| Crystal | Space group | System | Functional | Remark | Maximum zone-center phonon frequency (no LO-TO splitting) [cm^-1] |
|---|---|---|---|---|---|
| ordered CdS0.75Te0.25 | P3m1 | -3.6% biaxial strain in the (0001) plane | DFT (r2SCAN) | without LO-TO splitting | 305 |